r2SCAN run on a-Ga-Zn-O (cation ratio Ga:Zn = 1:2), O atom (bonded to 2 Ga and 1 Zn; 3.29 Å from the defect) at an O vacancy (charge +2; the missing O was bonded to 1 Ga and 3 Zn; nearest metals Zn at 2.3 Å, Zn at 2.8 Å, Zn at 3.3 Å, Zn at 3.3 Å and Zn at 3.6 Å) (remark: such values missed their lab check; a learned potential made the glass; includes a lasting rearrangement of the glass) finished: ¹⁷O quadrupole coupling C_Q (eQV_zz/h) = 4.30 MHz, asymmetry parameter η of the electric field gradient tensor = 0.82
HSE06 on r2SCAN geometries run on amorphous In-Ga-Zn-O (In:Ga:Zn = 3:2:1), O atom (bonded to 2 Ga and 1 Zn; to 1 In, 2 Ga and 1 Zn without the defect; 3.46 Å from the defect) at interstitial H (charge -1; as a hydroxyl; nearest metals Ga at 2.5 Å, In at 2.6 Å, Zn at 2.6 Å, Zn at 3.0 Å and In at 3.1 Å) (remark: such values missed their lab check; a learned potential made the glass; it may ionize in a larger cell; metals trap two of the electrons, and in HSE06 such forms are almost never as stable as charge +1; includes a lasting rearrangement of the glass) finished: ¹⁷O quadrupole coupling C_Q (eQV_zz/h) = 3.47 MHz
r2SCAN run on amorphous In-Ga-Zn-O (In:Ga:Zn = 1:2:1), O atom (neighbours Ga at 1.94 Å (which has 4 O), Ga at 2.12 Å (5 O), In at 2.15 Å (6 O), In at 2.30 Å (4 O); 2.18 Å from the defect) at an O vacancy with one H 3.5 Å away (charge -1; as H on metal; the missing O was bonded to 1 In and 2 Ga; the metals nearest to the vacant site are In at 1.5 Å, Ga at 1.7 Å, In at 2.6 Å, Ga at 2.9 Å and Ga at 3.2 Å) (remark: such values missed their lab check; a learned potential made the glass; metals trap two of the electrons, and in HSE06 such forms are almost never as stable as charge +1) finished: ¹⁷O quadrupole coupling C_Q (eQV_zz/h) = 1.15 MHz, asymmetry parameter η of the electric field gradient tensor = 0.53
LAK on r2SCAN geometries run on a-Ga-Zn-O (cation ratio Ga:Zn = 1:1), O atom (bonded to 1 Ga and 2 Zn at 1.83 to 1.98 Å), defect-free, quenched sample 4 (remark: such values missed their lab check; a learned potential made the glass) finished: ¹⁷O quadrupole coupling C_Q (eQV_zz/h) = 4.54 MHz
LAK on r2SCAN geometries run on amorphous In-Ga-Zn oxide (In:Ga:Zn = 2:3:1), O atom (bonded to 2 In and 1 Ga at 1.84 to 2.25 Å), defect-free, quenched sample 6 (remark: such values missed their lab check; a learned potential made the glass) finished: ¹⁷O quadrupole coupling C_Q (eQV_zz/h) = 4.15 MHz
HSE06 on r2SCAN geometries run on a-In-Zn-O (cation ratio In:Zn = 1:3), O atom (bonded to 1 In and 3 Zn; 2.98 Å from the defect) at an O vacancy (charge 0; the missing O was bonded to 2 In and 2 Zn; nearest metals Zn at 1.8 Å, In at 2.2 Å, In at 2.2 Å, Zn at 2.4 Å and Zn at 3.1 Å) (remark: such values missed their lab check; a learned potential made the glass; it may ionize in a larger cell) finished: ¹⁷O quadrupole coupling C_Q (eQV_zz/h) = -2.55 MHz
HSE06 on r2SCAN geometries run on amorphous In-Ga-Zn-O (In:Ga:Zn = 1:1:4), O atom (bonded to 2 In, 1 Ga and 1 Zn; 3.40 Å from the defect) at interstitial H (charge +1; as a hydroxyl; nearest metals Zn at 2.4 Å, In at 2.5 Å, Zn at 2.5 Å, In at 2.6 Å and Zn at 2.7 Å) (remark: such values missed their lab check; a learned potential made the glass; includes a lasting rearrangement of the glass; the sign means little, as η is near 1) finished: ¹⁷O quadrupole coupling C_Q (eQV_zz/h) = -1.39 MHz
HSE06 on r2SCAN geometries run on a-In-Ga-O (cation ratio In:Ga = 3:1), O atom (bonded to 4 In; 3.07 Å from the defect) at an O vacancy (charge 0; the missing O was bonded to 3 In and 1 Ga; nearest metals In at 1.5 Å, In at 2.4 Å, Ga at 2.5 Å, In at 2.6 Å and In at 2.8 Å) (remark: such values missed their lab check; a learned potential made the glass; it may ionize in a larger cell; includes a lasting rearrangement of the glass) finished: ¹⁷O quadrupole coupling C_Q (eQV_zz/h) = 2.92 MHz
r2SCAN run on a-In-Ga-O (cation ratio In:Ga = 1:5), O atom (bonded to 1 In and 2 Ga; 2.94 Å from the defect) at an O vacancy (charge 0; the missing O was bonded to 3 Ga; nearest metals Ga at 1.5 Å, Ga at 1.6 Å, Ga at 2.3 Å, In at 3.5 Å and Ga at 3.7 Å) (remark: such values missed their lab check; a learned potential made the glass; the sign means little, as η is near 1) finished: ¹⁷O quadrupole coupling C_Q (eQV_zz/h) = 5.09 MHz, asymmetry parameter η of the electric field gradient tensor = 0.97
HSE06 on r2SCAN geometries run on amorphous Ga-Zn oxide (Ga:Zn = 2:1), O atom (bonded to 2 Ga and 1 Zn; to 2 Ga and 2 Zn without the defect; 3.72 Å from the defect) at an O vacancy (charge +2; the missing O was bonded to 2 Ga and 1 Zn; nearest metals Zn at 2.4 Å, Ga at 2.5 Å, Ga at 2.8 Å, Ga at 2.9 Å and Zn at 3.3 Å) (remark: such values missed their lab check; a learned potential made the glass; the sign means little, as η is near 1) finished: ¹⁷O quadrupole coupling C_Q (eQV_zz/h) = -6.61 MHz
r2SCAN run on a-In-Zn-O (cation ratio In:Zn = 1:2), O atom (bonded to 4 Zn; 2.55 Å from the defect) at an O vacancy (charge +2; the missing O was bonded to 1 In and 3 Zn; nearest metals Zn at 1.9 Å, Zn at 2.3 Å, In at 2.3 Å, Zn at 2.6 Å and Zn at 2.9 Å) (remark: such values missed their lab check; a learned potential made the glass) finished: ¹⁷O quadrupole coupling C_Q (eQV_zz/h) = 3.30 MHz, asymmetry parameter η of the electric field gradient tensor = 0.16
HSE06 on r2SCAN geometries run on amorphous In-Ga-Zn-O (In:Ga:Zn = 1:4:1), O atom (bonded to 1 In and 2 Ga; 3.22 Å from the defect) at an O vacancy (charge +2; the missing O was bonded to 3 In and 1 Ga; nearest metals In at 2.4 Å, In at 2.5 Å, In at 2.5 Å, Ga at 2.5 Å and Ga at 3.2 Å) (remark: such values missed their lab check; a learned potential made the glass; includes a lasting rearrangement of the glass) finished: ¹⁷O quadrupole coupling C_Q (eQV_zz/h) = 6.70 MHz
HSE06 on r2SCAN geometries run on amorphous In-Ga-Zn-O (In:Ga:Zn = 2:1:3), O atom (bonded to 3 In and 1 Zn; 3.12 Å from the defect) at interstitial H (charge +1; as a hydroxyl; nearest metals In at 2.4 Å, Zn at 2.4 Å, Zn at 2.5 Å, Zn at 2.6 Å and Zn at 2.7 Å) (remark: such values missed their lab check; a learned potential made the glass) finished: ¹⁷O quadrupole coupling C_Q (eQV_zz/h) = 2.11 MHz
r2SCAN run on amorphous In-Ga-Zn oxide (In:Ga:Zn = 3:1:1), O atom (bonded to 1 In and 2 Ga; 3.37 Å from the defect) at interstitial H (charge +1; as a hydroxyl; nearest metals In at 2.5 Å, Ga at 2.6 Å, Zn at 2.6 Å, In at 2.6 Å and In at 2.7 Å) (remark: such values missed their lab check; a learned potential made the glass) finished: ¹⁷O quadrupole coupling C_Q (eQV_zz/h) = 5.02 MHz, asymmetry parameter η of the electric field gradient tensor = 0.28
r2SCAN run on a-In-Ga-O (cation ratio In:Ga = 1:1), O atom (of a hydroxyl; neighbours Ga at 1.94 Å (which has 5 O), In at 2.32 Å (6 O), In at 2.59 Å (5 O); H at 0.970 Å; 0.97 Å from the defect) at interstitial H (charge -1; as a hydroxyl; nearest metals Ga at 2.3 Å, Ga at 2.6 Å, In at 2.6 Å, In at 2.9 Å and Ga at 3.1 Å) (remark: such values missed their lab check; a learned potential made the glass; metals trap two of the electrons, and in HSE06 such forms are almost never as stable as charge +1; includes a lasting rearrangement of the glass) finished: ¹⁷O quadrupole coupling C_Q (eQV_zz/h) = -6.15 MHz, asymmetry parameter η of the electric field gradient tensor = 0.23
r2SCAN run on a-Ga-Zn-O (cation ratio Ga:Zn = 1:5), O atom (bonded to 2 Ga and 1 Zn; 3.00 Å from the defect) at an O vacancy holding two H (charge +2; as one H on metal and a hydroxyl; the missing O was bonded to 1 Ga and 3 Zn; nearest metals Ga at 1.8 Å, Zn at 1.9 Å, Zn at 2.5 Å, Ga at 3.2 Å and Zn at 3.2 Å) (remark: such values missed their lab check; a learned potential made the glass) finished: ¹⁷O quadrupole coupling C_Q (eQV_zz/h) = 4.93 MHz, asymmetry parameter η of the electric field gradient tensor = 0.53
HSE06 on r2SCAN geometries run on a-In-Zn-O (cation ratio In:Zn = 5:1), O atom (bonded to 4 In; 3.97 Å from the defect) at interstitial H (charge +1; as a hydroxyl; nearest metals In at 2.6 Å, In at 2.6 Å, In at 2.6 Å, In at 2.8 Å and In at 3.4 Å) (remark: such values missed their lab check; a learned potential made the glass) finished: ¹⁷O quadrupole coupling C_Q (eQV_zz/h) = 1.68 MHz
LAK on r2SCAN geometries run on amorphous In-Ga-Zn-O (In:Ga:Zn = 10:1:1), O atom (bonded to 3 In and 1 Zn; to 3 In without the defect; 2.79 Å from the defect) at interstitial H (charge -1; as H on metal; nearest metals In at 1.8 Å, In at 2.8 Å, Zn at 2.9 Å, Ga at 3.2 Å and In at 3.2 Å) (remark: such values missed their lab check; a learned potential made the glass; usually not the lowest form at this charge; includes a lasting rearrangement of the glass) finished: ¹⁷O quadrupole coupling C_Q (eQV_zz/h) = 2.37 MHz
r2SCAN run on a-In-Zn-O (cation ratio In:Zn = 2:1), O atom (bonded to 2 In and 2 Zn; 2.90 Å from the defect) at an O vacancy (charge 0; the missing O was bonded to 2 In and 1 Zn; nearest metals In at 1.5 Å, In at 1.9 Å, Zn at 2.1 Å, Zn at 3.6 Å and In at 3.6 Å) (remark: such values missed their lab check; a learned potential made the glass; includes a lasting rearrangement of the glass) finished: ¹⁷O quadrupole coupling C_Q (eQV_zz/h) = 1.42 MHz, asymmetry parameter η of the electric field gradient tensor = 0.67
r2SCAN with semicore states run on amorphous In2O3, O atom (bonded to 4 In at 2.13 to 2.41 Å), defect-free, quenched sample 6 (remark: such values missed their lab check; a learned potential made the glass) finished: ¹⁷O quadrupole coupling C_Q (eQV_zz/h) = 2.65 MHz
LAK on r2SCAN geometries run on a-In-Ga-O (cation ratio In:Ga = 1:2), O atom (bonded to 1 In and 2 Ga; 2.52 Å from the defect) at interstitial H (charge -1; as H on metal; nearest metals Ga at 1.7 Å, Ga at 1.9 Å, In at 3.3 Å, Ga at 3.4 Å and Ga at 3.4 Å) (remark: such values missed their lab check; a learned potential made the glass; usually not the lowest form at this charge) finished: ¹⁷O quadrupole coupling C_Q (eQV_zz/h) = 5.49 MHz
LAK on r2SCAN geometries run on amorphous In-Ga-Zn-O (In:Ga:Zn = 5:1:6), O atom (bonded to 2 In and 2 Zn; 3.33 Å from the defect) at an O vacancy (charge 0; the missing O was bonded to 4 Zn; nearest metals Zn at 1.6 Å, Zn at 1.6 Å, Zn at 1.7 Å, Zn at 2.1 Å and Ga at 3.5 Å) (remark: such values missed their lab check; a learned potential made the glass) finished: ¹⁷O quadrupole coupling C_Q (eQV_zz/h) = -1.81 MHz
HSE06 on r2SCAN geometries run on amorphous In-Ga-Zn-O (In:Ga:Zn = 5:1:3), O atom (bonded to 2 In and 1 Zn; 2.89 Å from the defect) at an O vacancy holding one H (charge +1; as H on metal; the missing O was bonded to 3 In and 1 Zn; nearest metals Zn at 1.9 Å, In at 2.1 Å, In at 2.2 Å, In at 2.8 Å and Zn at 3.0 Å) (remark: such values missed their lab check; a learned potential made the glass) finished: ¹⁷O quadrupole coupling C_Q (eQV_zz/h) = 5.02 MHz
HSE06 on r2SCAN geometries run on a-In-Zn-O (cation ratio In:Zn = 1:1), O atom (bonded to 2 In and 1 Zn; 3.37 Å from the defect) at an O vacancy with one H 3.6 Å away (charge -1; as H on metal; the missing O was bonded to 1 In and 3 Zn; the metals nearest to the vacant site are In at 2.0 Å, Zn at 2.1 Å, In at 2.4 Å, In at 2.6 Å and Zn at 3.1 Å) (remark: such values missed their lab check; a learned potential made the glass; it may ionize in a larger cell; metals trap two of the electrons, and in HSE06 such forms are almost never as stable as charge +1) finished: ¹⁷O quadrupole coupling C_Q (eQV_zz/h) = 5.27 MHz
LAK on r2SCAN geometries run on amorphous In-Ga-Zn-O (In:Ga:Zn = 1:3:6), O atom (bonded to 1 Ga and 3 Zn at 1.94 to 2.10 Å), defect-free, quenched sample 6 (remark: such values missed their lab check; a learned potential made the glass) finished: ¹⁷O quadrupole coupling C_Q (eQV_zz/h) = 5.41 MHz
HSE06 on r2SCAN geometries run on amorphous In-Ga-Zn oxide (In:Ga:Zn = 1:1:2), O atom (bonded to 1 In, 1 Ga and 1 Zn; 2.98 Å from the defect) at interstitial H (charge -1; as a hydroxyl; nearest metals Ga at 2.3 Å, Ga at 2.4 Å, In at 2.8 Å, In at 2.8 Å and Zn at 2.9 Å) (remark: such values missed their lab check; a learned potential made the glass; it may ionize in a larger cell; metals trap two of the electrons, and in HSE06 such forms are almost never as stable as charge +1; includes a lasting rearrangement of the glass; the sign means little, as η is near 1) finished: ¹⁷O quadrupole coupling C_Q (eQV_zz/h) = 4.74 MHz
HSE06 on r2SCAN geometries run on amorphous In-Ga-Zn oxide (In:Ga:Zn = 4:1:1), O atom (bonded to 3 In and 1 Ga; 2.57 Å from the defect) at interstitial H (charge -1; as H on metal; nearest metals Ga at 1.6 Å, In at 2.8 Å, In at 3.1 Å, In at 3.3 Å and Ga at 3.3 Å) (remark: such values missed their lab check; a learned potential made the glass; usually not the lowest form at this charge) finished: ¹⁷O quadrupole coupling C_Q (eQV_zz/h) = -2.63 MHz
r2SCAN run on a-In-Zn-O (cation ratio In:Zn = 1:5), O atom (bonded to 4 Zn; 3.07 Å from the defect) at interstitial H (charge -1; as a hydroxyl; nearest metals Zn at 2.4 Å, Zn at 2.5 Å, Zn at 2.7 Å, Zn at 2.8 Å and In at 2.8 Å) (remark: such values missed their lab check; a learned potential made the glass; it may ionize in a larger cell; metals trap two of the electrons, and in HSE06 such forms are almost never as stable as charge +1; includes a lasting rearrangement of the glass) finished: ¹⁷O quadrupole coupling C_Q (eQV_zz/h) = -2.58 MHz, asymmetry parameter η of the electric field gradient tensor = 0.66
LAK on r2SCAN geometries run on amorphous In-Ga-Zn-O (In:Ga:Zn = 2:1:2), O atom (bonded to 2 In, 1 Ga and 1 Zn; 3.32 Å from the defect) at interstitial H (charge +1; as a hydroxyl; nearest metals Zn at 2.4 Å, Zn at 2.4 Å, In at 2.5 Å, In at 2.6 Å and Ga at 2.7 Å) (remark: such values missed their lab check; a learned potential made the glass) finished: ¹⁷O quadrupole coupling C_Q (eQV_zz/h) = 3.63 MHz
HSE06 on r2SCAN geometries run on a-In-Ga-O (cation ratio In:Ga = 2:1), O atom (bonded to 1 In and 2 Ga; 3.23 Å from the defect) at interstitial H (charge -1; as a hydroxyl; nearest metals In at 2.6 Å, In at 2.6 Å, In at 2.6 Å, Ga at 2.8 Å and In at 2.9 Å) (remark: such values missed their lab check; a learned potential made the glass; it may ionize in a larger cell; metals trap two of the electrons, and in HSE06 such forms are almost never as stable as charge +1) finished: ¹⁷O quadrupole coupling C_Q (eQV_zz/h) = 5.13 MHz
LAK on r2SCAN geometries run on amorphous Ga-Zn oxide (Ga:Zn = 5:1), O atom (bonded to 3 Ga; 3.34 Å from the defect) at interstitial H (charge +1; as a hydroxyl; nearest metals Ga at 2.4 Å, Zn at 2.5 Å, Zn at 2.5 Å, Ga at 2.6 Å and Ga at 2.8 Å) (remark: such values missed their lab check; a learned potential made the glass) finished: ¹⁷O quadrupole coupling C_Q (eQV_zz/h) = 3.22 MHz
HSE06 on r2SCAN geometries run on amorphous InGaZnO4 with a low mass density of 5.53 g cm⁻³, O atom (bonded to 2 In, 1 Ga and 1 Zn; 3.79 Å from the defect) at interstitial H (charge +1; as a hydroxyl; nearest metals In at 2.5 Å, In at 2.6 Å, Ga at 2.9 Å, In at 3.2 Å and In at 3.5 Å) (remark: such values missed their lab check; a learned potential made the glass) finished: ¹⁷O quadrupole coupling C_Q (eQV_zz/h) = 2.04 MHz